First-principles data

Within r2SCAN, AgO3Sr2 in Immm is found to have an average partial charge on silver by Bader partitioning of 0.75 e, an average partial charge on strontium by Bader partitioning of 1.57 e and an average partial charge on oxygen by Bader partitioning of -1.30 e.